Computed values

| Compound | System | Functional | Remark | Result |
|---|---|---|---|---|
| pristine Si(100) in the p(2×2) asymmetric-dimer structure | band of the Si-Cl stretch of Cl bonded to Si (mixed with the motion of the slab's own bonds; one mode per cell) at the reacting site after the step HfCl4 → HfCl3* + Cl*, 1.2 nm² cell | r2SCAN+rVV10 | the product may have lower forms | average length of the bonds undergoing the stretching vibration 2.074 Å; interatomic force constant along the bond axis, from the Cartesian Hessian 13.7 eV/Å² |
| (101) surface of α-cristobalite SiO$_{2}$ with 4.9 Q³ silanols/nm² | band of the O-H stretch of weakly hydrogen-bonded OH bonded to Si (the higher in wavenumber of 2 such; one mode per cell) at the reacting site before the step Hf-O-H* + ZrCl4 → Hf-O-ZrCl3* + HCl (earlier: HfCl4 binds at O-H and loses Cl as HCl, then H2O replaces the grafted group's Cl with OH, releasing HCl (three times)), 1.6 nm² cell | rev-vdW-DF2 | - | average length of the bonds undergoing the stretching vibration 0.977 Å |
| bare β-Si3N4(0001) | band of the antisymmetric Si-N stretch of N bonded to Hf and two Si (3 modes per cell) at the reacting site after the step HfCl4 → HfCl3* + Cl*, 1.5 nm² cell | r2SCAN+rVV10 | the product may have lower forms | average length of the bonds undergoing the stretching vibration 1.720 Å; interatomic force constant along the bond axis, from the Cartesian Hessian 17.4 eV/Å²; contrib. of named motion to band 70 % |